Simulation summary

RPBE-D3(0) on r2SCAN+rVV10 geometries run on one N2 molecule on free-standing monolayer h-BN with a divacancy (remark: r2SCAN+rVV10 missed its lab check on the few such cases measured; bonds of the sheet break open; one such state, which may not be the lowest) finished: chemisorbed-state energy referenced to the gas phase = -4.26 eV
rev-vdW-DF2 on r2SCAN+rVV10 geometries run on individual He atom on a defect-free, free-standing trigonal prismatic (1H) MoTe₂ monolayer (remark: r2SCAN+rVV10 missed its lab check on the few such cases measured; partly strain, at r2SCAN+rVV10's lattice constant) finished: energy of the penetration transition state with respect to the free gas = 3.69 eV, permeation barrier from the physisorbed state = 3.71 eV, barrier from the energy minimum inside the pore to the highest point along the translocation pathway = 0.31 eV
HSE06-D3(BJ) on r2SCAN+rVV10 geometries run on one H2 molecule on free-standing graphene with a four-atom hole (one C and its three neighbours) (remark: r2SCAN+rVV10 missed its lab check on the few such cases measured; partly strain, at r2SCAN+rVV10's lattice constant) finished: energy of the penetration transition state with respect to the free gas = 1.05 eV, permeation barrier from the physisorbed state = 1.11 eV